ωB97M-V//ωB97X-D3(BJ) predicts that the gas-phase dissociative ionization e⁻ + SnCl4(OH2) → SnCl3(OH2)⁺ + Cl + 2 e⁻ (remark: not checked against measurements) has a thermochemical threshold energy at 0 K of 10.82 eV. ωB97M-V//ωB97X-D3(BJ) gives the gas-phase dissociative ionization e⁻ + MgMeCl → MgMe⁺ + Cl + 2 e⁻ (remark: not checked against measurements) a thermochemical threshold energy at 0 K of 11.50 eV. CCSD(T)//ωB97X-D3(BJ) predicts that the gas-phase ion-pair formation e⁻ + GeH2MeCl → GeHMeCl⁺ + H⁻ + e⁻ (remark: not checked against measurements) has a thermochemical threshold energy at 0 K of 10.26 eV. CCSD(T)//ωB97X-D3(BJ) gives the gas-phase electron-impact dissociative ionization ReBr + e⁻ → Re⁺ + Br + 2e⁻ (remark: not checked against measurements; a ground state's spin is unsure) a thermochemical threshold energy at 0 K of 10.22 eV. ωB97M-V//ωB97X-D3(BJ) predicts that the gas-phase dissociative ionization e⁻ + SiMeBr3 → SiBr3⁺ + CH3 + 2 e⁻ (remark: not checked against measurements) has a thermochemical threshold energy at 0 K of 11.44 eV. r2SCAN-D4//ωB97X-D3(BJ) predicts that the gas-phase ion-pair formation e⁻ + MgH(OMe) → MgH⁺ + OCH3⁻ + e⁻ (remark: not checked against measurements) has a thermochemical threshold energy at 0 K of 9.57 eV. r2SCAN-D4//ωB97X-D3(BJ) gives the gas-phase dissociative ionization e⁻ + ZnH(tBu) → Zn(tBu) + H⁺ + 2 e⁻ (remark: not checked against measurements) a thermochemical threshold energy at 0 K of 16.68 eV. CCSD(T)//ωB97X-D3(BJ) predicts that the gas-phase dissociative ionization e⁻ + SnMe3Br → SnMe2Br⁺ + CH3 + 2 e⁻ (remark: not checked against measurements) has a thermochemical threshold energy at 0 K of 9.88 eV. ωB97M-V//ωB97X-D3(BJ) predicts that the gas-phase dissociative ionization e⁻ + B(allyl)Me2 → B(allyl)Me⁺ + CH3 + 2 e⁻ (remark: not checked against measurements) has a thermochemical threshold energy at 0 K of 10.29 eV. B2GP-PLYP-D3(BJ)//ωB97X-D3(BJ) gives the gas-phase dissociative electron attachment e⁻ + Ru(acac)(CO) → Ru(acac)⁻ + CO (acac: acetylacetonato) (remark: not checked against measurements) a thermochemical threshold energy at 0 K of 2.00 eV. ωB97M-V//ωB97X-D3(BJ) predicts that F atom elimination from SnH2F2 upon gas-phase electron capture to leave the SnH2F⁻ anion (remark: not checked against measurements) has a thermochemical threshold energy at 0 K of 2.68 eV. ωB97M-V//ωB97X-D3(BJ) gives Cl atom elimination from AlClI upon gas-phase electron capture to leave the AlI⁻ anion (remark: not checked against measurements) a thermochemical threshold energy at 0 K of 2.60 eV. B2GP-PLYP-D3(BJ)//ωB97X-D3(BJ) predicts that the gas-phase dissociative ionization e⁻ + MoO(acac)2 → Mo(acac)2 + O⁺ + 2 e⁻ (acac: acetylacetonato) (remark: not checked against measurements) has a thermochemical threshold energy at 0 K of 19.90 eV. PBE0-D3(BJ)//ωB97X-D3(BJ) gives the reaction ZnBrI(g) + e⁻ → ZnI(g) + Br⁻(g) (remark: not checked against measurements) a thermochemical threshold energy at 0 K of 0.48 eV. r2SCAN-D4//ωB97X-D3(BJ) gives the gas-phase dissociative electron attachment e⁻ + NHtBu → tBu⁻ + NH (parent molecule: tert-butylaminyl radical) (remark: not checked against measurements) a thermochemical threshold energy at 0 K of 3.34 eV. CCSD(T)//ωB97X-D3(BJ) predicts that the gas-phase dipolar dissociation e⁻ + InCl3(OH2) → InCl3⁻ + H2O⁺ + e⁻ (remark: not checked against measurements) has a thermochemical threshold energy at 0 K of 10.94 eV. ωB97M-V//ωB97X-D3(BJ) gives the gas-phase dissociative ionization e⁻ + SeMe → Se⁺ + CH3 + 2 e⁻ (remark: not checked against measurements) a thermochemical threshold energy at 0 K of 12.41 eV. ωB97M-V//ωB97X-D3(BJ) predicts that the reaction GaBr3(g) + e⁻ → GaBr2(g) + Br⁻(g) (remark: not checked against measurements) has a thermochemical threshold energy at 0 K of 0.16 eV. CCSD(T)//ωB97X-D3(BJ) predicts that the dissociative (e,2e) reaction of gas-phase RuH2F2 leading to atomic F and rearranged RuH2F⁺ (remark: not checked against measurements) has a thermochemical threshold energy at 0 K of 13.15 eV. ωB97M-V//ωB97X-D3(BJ) gives the gas-phase dissociative electron attachment e⁻ + InF3(NHMe2) → InF2(NHMe2)⁻ + F (remark: not checked against measurements) a thermochemical threshold energy at 0 K of 2.42 eV. r2SCAN-D4//ωB97X-D3(BJ) gives the process e⁻ + CH2FCHF2 → CH2FCHF⁻ + F (DEA, gas phase, product anion as loosely associated fragments) (parent molecule: 1,1,2-trifluoroethane) (remark: not checked against measurements) a thermochemical threshold energy at 0 K of 2.98 eV. CCSD(T)//ωB97X-D3(BJ) gives the gas-phase dissociative ionization e⁻ + Ir(NH2) → Ir + NH2⁺ + 2 e⁻ (remark: not checked against measurements) a thermochemical threshold energy at 0 K of 14.23 eV. B2GP-PLYP-D3(BJ)//ωB97X-D3(BJ) predicts that the gas-phase dissociative ionization e⁻ + ReO3(OH) → ReO3⁺ + OH + 2 e⁻ (remark: not checked against measurements) has a thermochemical threshold energy at 0 K of 14.91 eV. B2GP-PLYP-D3(BJ)//ωB97X-D3(BJ) predicts that Cl-atom loss on electron ionization of gaseous CoCl2Br (products: CoClBr⁺ + Cl + 2 e⁻) (remark: not checked against measurements) has a thermochemical threshold energy at 0 K of 12.43 eV. r2SCAN-D4//ωB97X-D3(BJ) gives the gas-phase dissociative ionization e⁻ + Ru(C6H6)(C4H6) → Ru(C4H6) + C6H6⁺ + 2 e⁻ (ligand: butadiene) (remark: not checked against measurements) a thermochemical threshold energy at 0 K of 12.11 eV. CCSD(T)//ωB97X-D3(BJ) gives the gas-phase dissociative electron attachment e⁻ + FeOF2 → FeF2 + O⁻ (remark: not checked against measurements; some of this molecule's thresholds have a large triples correction) a thermochemical threshold energy at 0 K of 0.99 eV. r2SCAN-D4//ωB97X-D3(BJ) predicts that the gas-phase dissociative electron attachment e⁻ + Ge2H4 → GeH2⁻ + GeH2 (parent molecule: digermene) (remark: not checked against measurements) has a thermochemical threshold energy at 0 K of 0.82 eV. B2GP-PLYP-D3(BJ)//ωB97X-D3(BJ) predicts that the gas-phase ion-pair formation e⁻ + Ni(dmamp) → Ni⁻ + dmamp⁺ (rearranged) + e⁻ (dmamp: 1-dimethylamino-2-methyl-2-propoxo) (remark: not checked against measurements; the double hybrid and the other functionals disagree; spin-contaminated; an electronic state is unsure) has a thermochemical threshold energy at 0 K of 6.31 eV. B2GP-PLYP-D3(BJ)//ωB97X-D3(BJ) predicts that the gas-phase dipolar dissociation e⁻ + MoCl(CO) → MoCl⁻ + CO⁺ + e⁻ (remark: not checked against measurements; a ground state's spin is unsure) has a thermochemical threshold energy at 0 K of 14.43 eV. ωB97M-V//ωB97X-D3(BJ) gives the gas-phase ion-pair formation e⁻ + Mn(EtCp)2 → Mn(EtCp)⁺ + EtCp⁻ + e⁻ (remark: not checked against measurements; a ground state's spin is unsure) a thermochemical threshold energy at 0 K of 7.89 eV. r2SCAN-D4//ωB97X-D3(BJ) gives the gas-phase ion-pair formation e⁻ + V(OH)2 → V(OH)⁺ + OH⁻ + e⁻ (remark: not checked against measurements) a thermochemical threshold energy at 0 K of 10.38 eV. CCSD(T)//ωB97X-D3(BJ) gives the gas-phase ion-pair formation e⁻ + B(SiMe3)Cl2 → B(SiMe3)Cl⁺ + Cl⁻ + e⁻ (remark: not checked against measurements) a thermochemical threshold energy at 0 K of 7.83 eV.